Crystal & Space group & Functional & Remark & ΔH_f [eV/atom] & experimental value \\
\hline
vacancy-ordered double perovskite Rb2WCl6 & Fm-3m & LDA & - & -1.6 & formation enthalpy -1429 kJ/mol (single crystal, 298 K) \\
Ca2AgIn & Fm-3m & r2SCAN+SOC & - & -0.4 & - \\
Ti2AlC & R-3m, No. 166 & LDA & - & -0.7 & - \\
MgRh2In & Fm-3m, No. 225 & RPA@r2SCAN & - & -0.6 & - \\
Ta4WNb & P4/mmm & HSE06 & doubtful: it includes the strain energy of another functional's geometry & 0.0 & - \\
In3Ga2Sb3Te3 & Pmm2 & r²SCAN & - & -0.3 & - \\
SrPdBr6 & R-3m, No. 166 & rev-vdW-DF2 & - & -1.2 & - \\
ZnPSe & Pmn2_1, No. 31 & r²SCAN & - & -0.2 & - \\
Zr2PdSb3 & P-4m2 & SCAN & - & -0.7 & - \\
ordered Sr0.5Ca0.5Cl & R-3m, No. 166 & GGA-PBEsol & - & -1.7 & - \\
MgH2CdO2Cl2 & P3m1 & r²SCAN & - & -1.6 & - \\
MoPd2 & Immm, No. 71 & LDA & doubtful: it includes the strain energy of another functional's geometry & -0.1 & - \\
CaPt3P & P4mm & vdW-DF2 & - & -0.9 & - \\
BaCaOsO6 & P3 & r2SCAN+D3(BJ)-ATM & doubtful: it includes the strain energy of another functional's geometry & -2.1 & - \\
ordered Mg0.25Cd0.75O & Pmmm, No. 47 & HSE06 & - & -1.4 & - \\
La2PtAuZn4 & Amm2, No. 38 & r²SCAN & - & -0.7 & - \\
CdZn5STe5 & Cm, No. 8 & r²SCAN & - & -0.6 & - \\
Ga3Al3B2P8 & R3m & PBEsol+D3(BJ) & doubtful: it includes the strain energy of another functional's geometry & -0.2 & - \\
CdZn4S2Te3 & Cm, No. 8 & SOGGA & - & -0.5 & - \\
TiRh3 & P63/mmc & r2SCAN+SOC & - & -0.6 & - \\
Mn2Pd3Cu & P4/mmm, No. 123 & r²SCAN & doubtful: it relaxed to a cell whose proportions differ from the given one's by over 8% & -0.4 & - \\
Hf2V2CN2 & Imm2, No. 44 & BEEF-vdW & - & -0.9 & - \\
Ta6GaSb & Pm-3, No. 200 & PET-OMat-S (machine-learned potential) & - & -0.1 & - \\
MgLaPt2Al2 & P-3m1, No. 164 & r²SCAN & - & -1.0 & - \\
Sc2TiN2 & R-3m, No. 166 & MS0 & doubtful: it includes the strain energy of another functional's geometry & -1.5 & - \\
LuGe2TaO8 & I-4, No. 82 & GGA-PBEsol & - & -2.5 & - \\
In2AlGaS4 & Cm, No. 8 & r²SCAN & - & -0.8 & - \\
Hg2CdSTe2 & Cm, No. 8 & rVV10 & doubtful: it includes the strain energy of another functional's geometry & -0.2 & - \\
BaCu2Si2N & I4/mmm, No. 139 & GGA-PBEsol & - & -0.5 & - \\
IrSnSe & P2_1/c, No. 14 & GGA-PBEsol & - & -0.4 & - \\
In2Ga5AlP8 & P3m1, No. 156 & r²SCAN & - & -0.5 & - \\
CaAu4P2 & R-3m, No. 166 & HSE06 & - & -0.2 & - \\